AlMe3 adsorbed on bare Ge(100), with buckled dimers (p(2×2)) (coverage 0.78 per nm², intact) was studied in rev-vdW-DF2//r2SCAN+rVV10 (remark: the same calculation in r2SCAN+rVV10 missed its lab check; at best metastable, as a reacted form is lower in r2SCAN+rVV10), where its adsorption energy referenced to ½ (AlMe3)2 equals -0.14 eV. Within RPBE-D3//r2SCAN+rVV10, AlMe3 adsorbed on α-cristobalite SiO2(101) with 4.9 Cl per nm² (coverage 0.61 per nm², intact) (remark: not checked against measurements; at best metastable, as a reacted form is lower in r2SCAN+rVV10) is found to have an adsorption energy referenced to ½ (AlMe3)2 of 0.10 eV. AlMe3 adsorbed on GaN(10-10), with one NH2 on each top Ga and one H on each top N (not dissociated, surface concentration 1.01E14 cm-2) was studied in ωB97M-V//r2SCAN+rVV10 (remark: not checked against measurements), where its adsorption energy referenced to ½ (AlMe3)2 equals -1.08 eV. a free-standing graphene sheet with a six-atom vacancy (one ring), O substituted at its 6 edge sites and one H2O molecule on top was studied in RPBE-D3(0) on r2SCAN+rVV10 geometries (remark: r2SCAN+rVV10 missed its lab check on the few such cases measured), where its adsorption energy at the physisorption minimum (negative for binding) equals -0.280 eV.